clean TiN(100) surface, O atom (bonded to S) of intact adsorbed MeSO3H, surface concentration Γ = 0.86 nm⁻² | r²SCAN on r²SCAN+rVV10 geometries (remark: at best metastable, as a reacted form is lower) | Q<sub>Bader</sub> of O (ground state) -1.31 e
AlNi in Pm-3m, stretched along [100] with all other stress components relaxed to a constant 8 GPa hydrostatic pressure, stress and strain in excess of their hydrostatic values | r2SCAN | ΔH at tensile strain ε = 15% 60.8 meV per atom | ΔH at tensile strain ε = 17.5% 78.2 meV per atom | ΔH at tensile strain ε = 20% 96.5 meV per atom | ΔH at tensile strain ε = 22.5% 116.8 meV per atom | ΔH at tensile strain ε = 25% 139.0 meV per atom | ΔH at tensile strain ε = 27.5% 164.3 meV per atom
a-HfO<sub>2</sub> with a surface OH coverage of 6.7 per nm², reaction Hf(NEtMe)4 → HfC12H32N4(H)* (in which the surface's O-H bond parts, with what it took from the surface in brackets; Hf(NEtMe)4 = tetrakis(ethylmethylamido)hafnium) at a full inhibitor layer of aniline (bound by aniline + OH* → C6H6N* + H2O; 4.2 per nm²), less one molecule per cell,, simulation cell cross-section 1.19 nm² | HSE06-D3(BJ)//r²SCAN+rVV10 (remark: not checked against measurements; crowded by its periodic images; one patch of a glass that a learned potential made) | E<sub>a</sub> from the adsorbed state 0.31 eV
gas-phase dissociative electron attachment e⁻ + TaEtCl → TaEt⁻ + Cl | r²SCAN-D4//ωB97X-D3(BJ) (remark: not checked against measurements; a ground state's spin is unsure) | thermochemical threshold E<sub>th</sub>(0 K) 4.76 eV